tetragonal Mg5InGa intermetallic (P4/mmm)
functional: SevenNet-0 (machine-learned potential)
volume per atom: 23.0 Å³/atom

Zr3As4 (I-43d)
functional: PET-OMat-S (machine-learned potential)
lowest Γ-point phonon frequency excluding acoustic modes (imaginary reported as negative): 75.96 cm^-1

CsK3H4S4 (R3m)
functional: SevenNet-0 (machine-learned potential)
formation energy from the elements: -0.79 eV/atom

Hf2BSe MAX phase
functional: PBEsol
formation energy from the elements: -1.10 eV/atom

orthorhombic Ag2CuAl3 intermetallic (Cmmm)
functional: PET-OMat-S (machine-learned potential)
volume per atom: 15.7 Å³/atom

rhombohedral InBP2 (R3m)
functional: HSE06
calculated min. direct gap: 0.895 eV

tetragonal CdPb4SSe4 (I-4m2)
functional: PET-OMAD-S (machine-learned potential)
lowest Γ-point phonon frequency excluding acoustic modes (imaginary reported as negative): -35.51 cm^-1

rhombohedral barium rhodium arsenide BaRh2As (R-3m)
functional: HSE06
formation energy from the elements: -0.77 eV/atom

tetragonal ZrPd2Cu intermetallic (I4/mmm)
functional: MACE-MPA-0 (machine-learned potential)
volume per atom: 16.0 Å³/atom

cubic AlNbO4 (aluminum orthoniobate) (F-43m), under an applied pressure of 6 GPa
functional: DD-r²SCANH
calculated Eg: 9.29 eV

Sc4AsSb2Bi (P2/m), -3.6% biaxial strain in the (001) plane, other dimensions held
functional: LDA
near-Fermi-level density of states (DOS, window half-width ≈ 0.2 eV): 0.198 states/eV per atom

orthorhombic hafnium gallium silicide HfGaSi (Imma)
functional: r²SCAN+SOC
near-Fermi-level density of states (DOS, window half-width ≈ 0.2 eV): 0.576 states/eV per atom